Calculated properties

formula, space group, case, method, result
m-ZrO2, -, "complex formed by a native O interstitial and a native O interstitial, charge state +2, C1 symmetry", RPBE at r2SCAN's lattice, mean distance from O to 2 O neighbours (for the defect's O with the shorter distance to its nearest O) 1.512 Å; bond length O-O (the 2nd shortest at the defect) 1.491 Å
bixbyite In2O3, -, "complex formed by a substitutional Ga impurity at the In site and a native O interstitial, charge state +2, C1 symmetry", PBEsol at r2SCAN's lattice, mean distance from O to 2 O neighbours (for the defect's O) 1.446 Å
β-Ga2O3, C2/m, "interstitial O next to interstitial O, charge +2, at a 3-fold site of O, C1 symmetry", RPBE at r2SCAN's lattice, mean distance from O to 2 O neighbours (for the other of the defect's two O) 1.437 Å; mean distance from O to 2 O neighbours (for one of the defect's two O) 1.439 Å